Calculated properties

1. polar o-phase (Pca21) Hf0.5Zr0.5O2 (001) film with 6 layers of metal ions and vacuum on both sides, polar along c, alternating Hf/Zr cation planes, 26 Å² surface cell with 1 O per face exchanged for 2 F each, faces named after the polarization direction as cut: r2SCAN+rVV10 (remark: not checked against measurements; the film left that phase as it relaxed, and what it became depends on the search) excess energy per surface area (mean of both faces, relative to the crystal and free HF and H2O at 0 K) 0.206 J/m², energy relative to the bulk monoclinic (P21/c) phase and free HF and H2O at 0 K 95.9 meV per cation, vacuum level at the polarization's positive face minus that at its negative face -0.16 eV
2. unsupported (-101) nanosheet comprising 4 cationic layers of m-HfO2 (P21/c), without adsorbed species: r2SCAN on r2SCAN+rVV10 geometries (remark: not checked against measurements; the film left that phase as it relaxed, and what it became depends on the search) excess energy per surface area (mean of both faces, relative to the crystal) 1.542 J/m², energy relative to the bulk monoclinic (P21/c) phase 834.7 meV per cation, magnitude of the difference between its faces' vacuum levels 0.00 eV
3. a free-standing (101) film of 8 cation layers cut from polar orthorhombic (Pca21) ZrO2, polar axis c, with 2 × (F⁻ added on the positive face and O replaced by F on the negative face) per 37 Å² cell: PBEsol on r2SCAN+rVV10 geometries (remark: not checked against measurements; includes the effect of the field from its faces' net charge) excess energy per surface area (mean of both faces, relative to the crystal and free HF and H2O at 0 K) 0.561 J/m², energy relative to the bulk monoclinic (P21/c) phase and free HF and H2O at 0 K 214.7 meV per cation, energy change from the bare film (per pair of charges put on the faces, taking up HF and giving off H2O, negative if favorable) -2.829 eV